With DFT (LDA), we obtain for the hexagonal La3Sc(0001) surface (P63/mmc, #194) (5.7 Å film) a surface energy of 0.9 J/m2.

Calculations on the tetragonal SrCa(110) surface (P4/mmm, #123) (8.6 Å film) with AM05 yield a surface energy of 0.4 J/m2.